{"formula": "Mo2W3Ta3(100)", "sg": "Immm", "case": "8.0 Å film", "xc": "PBEsol", "density of states within about 0.2 eV of the Fermi energy [states/eV per atom]": 1.046}
{"formula": "Sc5GaTe4", "sg": "I4/m", "xc": "PBEsol", "calculated VBM–CBM gap [eV]": 0.00}
{"formula": "SrSiV2O8(10-10)", "sg": "P-3", "case": "9.2 Å film", "xc": "r2SCAN", "calculated VBM–CBM gap [eV]": 3.13}
{"formula": "AgFeO4", "sg": "I4_1/a", "xc": "r2SCAN", "V/N [Å3/atom]": 11.6}